First-principles data

Task: estimate the ωB97M-V//r²SCAN+rVV10 result for the reaction O-H* + SiHCl3 → O-SiHCl2* + HCl on amorphous Al2O3 with 7.2 OH per nm² (1.11 nm² cell) (remark: r2SCAN+rVV10 missed its lab check on barriers; one patch of a glass that a learned potential made; other bonds change too; the slab has a lower form).
Answer: transition-state energy relative to the separated reactants -0.97 eV